| Crystal | Symmetry | Method | Result |
|---|---|---|---|
| intermetallic CoPd2Pt8 | C2/m | r2SCAN | states at the Fermi level per eV per atom of its element (Co 3d) 0.88; states at the Fermi level per eV per atom of its element (Pd 4d) 1.10; states at the Fermi level per eV per atom of its element (Pt 5d) 1.21 |
| intermetallic ZnIn2Ga6 | P2/m | r2SCAN | states at the Fermi level per eV per atom of its element (Zn 3d) 0.012; states at the Fermi level per eV per atom of its element (In 5s) 0.092; states at the Fermi level per eV per atom of its element (In 5p) 0.27; states at the Fermi level per eV per atom of its element (Ga 4s) 0.10; states at the Fermi level per eV per atom of its element (Ga 4p) 0.28 |
| ordered ScTe0.5Se0.5 | R-3m | r2SCAN | states at the Fermi level per eV per atom of its element (Sc 3d) 1.00; states at the Fermi level per eV per atom of its element (Te 5s) 0.004; states at the Fermi level per eV per atom of its element (Te 5p) 0.066; states at the Fermi level per eV per atom of its element (Se 4p) 0.026 |
| intermetallic Hf4Cu2In5 | P2/m | r2SCAN | states at the Fermi level per eV per atom of its element (Hf 5d) 0.99; states at the Fermi level per eV per atom of its element (Cu 3d) 0.20; states at the Fermi level per eV per atom of its element (In 5s) 0.032; states at the Fermi level per eV per atom of its element (In 5p) 0.22 |
| intermetallic Au4InGaBi2 | P2/m | r2SCAN | states at the Fermi level per eV per atom of its element (Au 5d) 0.092; states at the Fermi level per eV per atom of its element (In 5s) 0.14; states at the Fermi level per eV per atom of its element (In 5p) 0.38; states at the Fermi level per eV per atom of its element (Ga 4s) 0.097; states at the Fermi level per eV per atom of its element (Ga 4p) 0.47; states at the Fermi level per eV per atom of its element (Bi 6s) 0.029 |
| HfReSi2 (hafnium rhenium silicide) | Pbam | r2SCAN | states at the Fermi level per eV per atom of its element (Hf 5d) 0.56; states at the Fermi level per eV per atom of its element (Re 5d) 0.90; states at the Fermi level per eV per atom of its element (Si 3p) 0.14 |
| Ca3Rh2As2 (calcium rhodium arsenide) | Pbcm | r2SCAN | states at the Fermi level per eV per atom of its element (Ca 3d) 0.14; states at the Fermi level per eV per atom of its element (Rh 4d) 0.30; states at the Fermi level per eV per atom of its element (As 4s) 0.015; states at the Fermi level per eV per atom of its element (As 4p) 0.20 |
| intermetallic La11In9Al4 | Cmmm | r2SCAN | states at the Fermi level per eV per atom of its element (La 5d) 0.72; states at the Fermi level per eV per atom of its element (La 4f) 0.079; states at the Fermi level per eV per atom of its element (In 5s) 0.038; states at the Fermi level per eV per atom of its element (In 5p) 0.26; states at the Fermi level per eV per atom of its element (Al 3p) 0.34 |
| intermetallic TiVMn2 | P4/mmm | r2SCAN | states at the Fermi level per eV per atom of its element (Ti 3d) 0.69; states at the Fermi level per eV per atom of its element (V 3d) 0.31; states at the Fermi level per eV per atom of its element (Mn 3d) 0.59 |
| intermetallic Sr2AuGa3 | P-6m2 | r2SCAN | states at the Fermi level per eV per atom of its element (Sr 4d) 0.56; states at the Fermi level per eV per atom of its element (Au 5d) 0.15; states at the Fermi level per eV per atom of its element (Ga 4s) 0.018; states at the Fermi level per eV per atom of its element (Ga 4p) 0.74 |
| intermetallic TaRu7 | P-6m2 | r2SCAN | states at the Fermi level per eV per atom of its element (Ta 5d) 0.52; states at the Fermi level per eV per atom of its element (Ru 4d) 0.98 |
| RhSi64 | P-43m | r2SCAN | states at the Fermi level per eV per atom of its element (Rh 4d) 2.16; states at the Fermi level per eV per atom of its element (Si 3p) 0.072 |
| intermetallic CaPdAu3 | Cmcm | r2SCAN | states at the Fermi level per eV per atom of its element (Ca 3d) 0.19; states at the Fermi level per eV per atom of its element (Pd 4d) 0.35; states at the Fermi level per eV per atom of its element (Au 5d) 0.082 |
| intermetallic Ba3Au | P4/mmm | r2SCAN | states at the Fermi level per eV per atom of its element (Ba 5d) 0.78; states at the Fermi level per eV per atom of its element (Au 5d) 0.042 |
| Mn2Co4Zn2C (manganese cobalt zinc carbide) | I4/mmm | r2SCAN | states at the Fermi level per eV per atom of its element (Mn 3d) 0.28; states at the Fermi level per eV per atom of its element (Co 3d) 0.80; states at the Fermi level per eV per atom of its element (Zn 3d) 0.019; states at the Fermi level per eV per atom of its element (C 2p) 0.23 |
| intermetallic ScPt4In3 | I4/mmm | r2SCAN | states at the Fermi level per eV per atom of its element (Sc 3d) 0.35; states at the Fermi level per eV per atom of its element (Pt 5d) 0.21; states at the Fermi level per eV per atom of its element (In 5s) 0.057; states at the Fermi level per eV per atom of its element (In 5p) 0.19 |
| ScZn2Al | P4/mmm | r2SCAN | states at the Fermi level per eV per atom of its element (Sc 3d) 1.29; states at the Fermi level per eV per atom of its element (Zn 3d) 0.021; states at the Fermi level per eV per atom of its element (Al 3p) 0.50 |
| intermetallic IrZn8 | I4/mmm | r2SCAN | states at the Fermi level per eV per atom of its element (Ir 5d) 0.41; states at the Fermi level per eV per atom of its element (Zn 3d) 0.007 |
| intermetallic La2Pt4CuGa3 | P-4m2 | r2SCAN | states at the Fermi level per eV per atom of its element (La 5d) 0.61; states at the Fermi level per eV per atom of its element (La 4f) 0.087; states at the Fermi level per eV per atom of its element (Pt 5d) 0.26; states at the Fermi level per eV per atom of its element (Cu 3d) 0.10; states at the Fermi level per eV per atom of its element (Ga 4s) 0.054; states at the Fermi level per eV per atom of its element (Ga 4p) 0.43 |
| intermetallic TaRh5Ga4 | P4/mmm | r2SCAN | states at the Fermi level per eV per atom of its element (Ta 5d) 0.86; states at the Fermi level per eV per atom of its element (Rh 4d) 0.35; states at the Fermi level per eV per atom of its element (Ga 4s) 0.041; states at the Fermi level per eV per atom of its element (Ga 4p) 0.091 |
| FrAmSe4 (francium americium selenide) | P4/nbm | r²SCAN+rVV10 | states at the Fermi level per eV per atom of its element (Am 6d) 0.10; states at the Fermi level per eV per atom of its element (Am 5f) 1.55; states at the Fermi level per eV per atom of its element (Se 4p) 0.16 |
| Mn3Ni12Sn | P4/mmm | r2SCAN | states at the Fermi level per eV per atom of its element (Mn 3d) 0.20; states at the Fermi level per eV per atom of its element (Ni 3d) 0.54; states at the Fermi level per eV per atom of its element (Sn 5s) 0.046; states at the Fermi level per eV per atom of its element (Sn 5p) 0.25 |
| intermetallic Mg3TaIr4 | P4/mmm | r2SCAN | states at the Fermi level per eV per atom of its element (Ta 5d) 0.28; states at the Fermi level per eV per atom of its element (Ir 5d) 0.20 |
| intermetallic BaAg4 | Fmmm | r2SCAN | states at the Fermi level per eV per atom of its element (Ba 5d) 0.34; states at the Fermi level per eV per atom of its element (Ag 4d) 0.020 |
| intermetallic SrIn3Ga | I4mm | r2SCAN | states at the Fermi level per eV per atom of its element (Sr 4d) 0.14; states at the Fermi level per eV per atom of its element (In 5s) 0.046; states at the Fermi level per eV per atom of its element (In 5p) 0.15; states at the Fermi level per eV per atom of its element (Ga 4s) 0.029; states at the Fermi level per eV per atom of its element (Ga 4p) 0.17 |
| intermetallic V2Ru3Ir3 | P-6m2 | r2SCAN | states at the Fermi level per eV per atom of its element (V 3d) 1.38; states at the Fermi level per eV per atom of its element (Ru 4d) 0.96; states at the Fermi level per eV per atom of its element (Ir 5d) 0.54 |
| intermetallic Ta6CrAl | Pm-3 | r2SCAN | states at the Fermi level per eV per atom of its element (Ta 5d) 0.71; states at the Fermi level per eV per atom of its element (Cr 3d) 0.55; states at the Fermi level per eV per atom of its element (Al 3p) 0.14 |
| Ti2Se3 (titanium selenide) | C2/c | r2SCAN | states at the Fermi level per eV per atom of its element (Ti 3d) 0.77; states at the Fermi level per eV per atom of its element (Se 4p) 0.088 |
| intermetallic DyZn3 | Pnma | r2SCAN | states at the Fermi level per eV per atom of its element (Dy 5d) 0.97; states at the Fermi level per eV per atom of its element (Zn 3d) 0.010 |
| intermetallic Y2Ir3Zn | R-3m | r2SCAN | states at the Fermi level per eV per atom of its element (Y 4d) 0.42; states at the Fermi level per eV per atom of its element (Ir 5d) 0.71; states at the Fermi level per eV per atom of its element (Zn 3d) 0.034 |
| intermetallic NiCu3 | R-3m | r2SCAN | states at the Fermi level per eV per atom of its element (Ni 3d) 0.87; states at the Fermi level per eV per atom of its element (Cu 3d) 0.098 |
| Fe2AsSe3 | Pm | r2SCAN | states at the Fermi level per eV per atom of its element (Fe 3d) 0.093; states at the Fermi level per eV per atom of its element (As 4s) 0.001; states at the Fermi level per eV per atom of its element (As 4p) 0.042; states at the Fermi level per eV per atom of its element (Se 4p) 0.045 |